DFT results

At the rMGGAC level, PtLa$_2$S (R$\bar{3}$m) shows a density of states within about 0.2 eV of the Fermi level of 0.688 states/eV per atom and a mean Fermi velocity of 2.571 10⁵ m/s.
According to evGW0@r²SCAN, Be$_3$Hg$_2$S$_5$ (R3m) has a calculated band gap of 1.98 eV.
At the DFT-r2SCAN level, SnHgCu$_2$Te$_3$Se (Cm) shows a density of 6.541 g/cm³, a mean distance to the nearest neighbour of 2.548 Å, a lattice constant a of 8.710 Å, a lattice constant b of 8.719 Å, a lattice constant c of 7.449 Å and a β of the conventional cell of 125.4 °.
According to PET-OMat-S (machine-learned potential), Tl3PS3 (R3m) has a volume of 28.1 Å³ per atom.